Computed values

| crystal | space group | case | theory | ionization potential [eV] |
|---|---|---|---|---|
| Y$_2$SSeH$_2$(11$\bar{2}$0) | P$\bar{3}$m1 | t$_{film}$ = 3.8 Å | r2SCAN+rVV10 | 5.98 |